DFT results

r2SCAN+rVV10 run on Ag2AuTaTe4 (space group P-42m), (100) surface (remark: may be polar) finished: surface energy γ = 0.50 J m-2
r2SCAN+rVV10 run on aluminum monotelluride (AlTe) (space group R3m, #160), (0001) surface finished: surface energy γ = 0.12 J m-2